Simulation summary

1. (100) Na$_3$Sn surface in No. 139, 4.8 Å slab: r2SCAN+SOC electron work function 2.56 eV
2. (11$\bar{2}$0) Zr$_2$CS MAX phase surface in No. 194, 8.5 Å slab: DFT-PBEsol electron work function 3.25 eV
3. (010) Ta$_3$CN$_2$ surface in No. 40, 9.0 Å slab: DFT-PBE electron work function 4.73 eV
4. (11$\bar{2}$0) Ag$_2$PdSn surface in No. 156, 4.6 Å slab: DFT-r2SCAN electron work function 4.44 eV
5. (11$\bar{2}$0) CoFe surface in No. 187, 6.2 Å slab: DFT-PBEsol (remark: doubtful) electron work function 3.84 eV
6. WReS$_3$Te in No. 11, freestanding sheet, 3 layers thick: DFT-r2SCAN (remark: doubtful) electron work function 4.79 eV
7. (001) Ti$_6$GaAl$_5$ surface in No. 12, 11.8 Å slab: DFT-PBEsol electron work function 4.14 eV
8. (110) Pd$_2$BC$_2$ surface in No. 139, 6.1 Å slab: DFT-PBE electron work function 4.95 eV
9. WSSe in No. 160, freestanding sheet, 4 layers thick: DFT-r2SCAN (remark: doubtful) electron work function 3.28 eV
10. K2PbPCl in Cmmm, (100) surface, 9.8 Å film: SCAN (remark: doubtful) electron work function 2.81 eV
11. (11$\bar{2}$0) AlCu surface in No. 166, 5.6 Å slab: DFT-PBE electron work function 4.01 eV
12. (100) AuCuIn$_4$ surface in No. 97, 13.6 Å slab: DFT-PBEsol electron work function 4.13 eV
13. TiSb2 in I4/mcm, (101) surface, 6.5 Å film: DFT-PBEsol electron work function 4.36 eV
14. Ge$_2$Si in No. 139, freestanding sheet, 3 layers thick: rev-vdW-DF2 electron work function 4.68 eV
15. (001) face-centered cubic Co surface, 3.5 Å slab: DFT-PBE electron work function 4.57 eV [experimental value: Co (fcc, Fm-3m): work function 5 eV]
16. CoO$_8$I$_2$ in No. 148, freestanding sheet, 1L: rev-vdW-DF2 electron work function 8.08 eV